{"formula": "intermetallic VCu8", "sg": "I4/mmm, #139", "xc": "PBEsol+DMFT", "remark": "not the ground state", "largest long-lived d-shell local moment in the paramagnetic state [μ_B]": 2.768, "largest instantaneous d-shell moment m_inst [μ_B]": 3.107}
{"formula": "ilmenite-type NiTiO3", "case": "-2% uniaxial strain along [0001]", "xc": "PBEsol+DMFT", "largest long-lived d-shell local moment in the paramagnetic state [μ_B]": 1.851, "largest instantaneous d-shell moment m_inst [μ_B]": 1.896}
{"formula": "niobium titanium oxide NbTi2O6", "sg": "P-31m, #162", "xc": "PBEsol+DMFT", "largest long-lived d-shell local moment in the paramagnetic state [μ_B]": 0.186, "largest instantaneous d-shell moment m_inst [μ_B]": 1.213, "quasiparticle mass renormalization": 1.178}
{"formula": "hafnium vanadium oxide HfVO4", "sg": "C2/m, #12", "xc": "PBEsol+DMFT", "largest long-lived d-shell local moment in the paramagnetic state [μ_B]": 1.005, "largest instantaneous d-shell moment m_inst [μ_B]": 1.564}
{"formula": "cobalt nickel antimonide CoNi6Sb", "sg": "P4/mmm, #123", "case": "+1% biaxial strain in the (110) plane", "xc": "PBEsol+DMFT", "largest long-lived d-shell local moment in the paramagnetic state [μ_B]": 1.552, "largest instantaneous d-shell moment m_inst [μ_B]": 1.853}
{"formula": "hafnium niobium gallium carbide HfNbGaC", "sg": "Pm, #6", "xc": "PBEsol+DMFT", "largest long-lived d-shell local moment in the paramagnetic state [μ_B]": 0.071, "largest instantaneous d-shell moment m_inst [μ_B]": 1.690, "quasiparticle mass renormalization": 1.043}
{"formula": "intermetallic Fe2Ir4Cu3", "sg": "C2/m, #12", "xc": "PBEsol+DMFT", "largest long-lived d-shell local moment in the paramagnetic state [μ_B]": 2.085, "largest instantaneous d-shell moment m_inst [μ_B]": 2.486}
{"formula": "intermetallic Ti2TaAl3", "sg": "Cmmm, #65", "case": "-1.2% uniaxial strain along [100]", "xc": "PBEsol+DMFT", "largest long-lived d-shell local moment in the paramagnetic state [μ_B]": 0.215, "largest instantaneous d-shell moment m_inst [μ_B]": 1.632, "quasiparticle mass renormalization": 1.173}
{"formula": "magnesium scandium manganese sulfide Mg2Sc3MnS8", "sg": "R-3m, #166", "case": "at 3 GPa", "xc": "PBEsol+DMFT", "largest long-lived d-shell local moment in the paramagnetic state [μ_B]": 3.762, "largest instantaneous d-shell moment m_inst [μ_B]": 3.909}
{"formula": "intermetallic Ti2AgAl3", "sg": "P63/mmc, #194", "xc": "PBEsol+DMFT", "largest long-lived d-shell local moment in the paramagnetic state [μ_B]": 0.417, "largest instantaneous d-shell moment m_inst [μ_B]": 1.702, "quasiparticle mass renormalization": 1.344}
{"formula": "Mn4Fe2PbGa", "sg": "P-4m2", "xc": "PBEsol+DMFT", "remark": "not the ground state", "largest long-lived d-shell local moment in the paramagnetic state [μ_B]": 2.891, "largest instantaneous d-shell moment m_inst [μ_B]": 3.205}
{"formula": "niobium oxide Nb4O5", "sg": "P42/nmc, #137", "case": "-2.4% biaxial strain in the (110) plane, other dimensions held", "xc": "PBEsol+DMFT", "largest long-lived d-shell local moment in the paramagnetic state [μ_B]": 0.074, "largest instantaneous d-shell moment m_inst [μ_B]": 1.573, "quasiparticle mass renormalization": 1.126}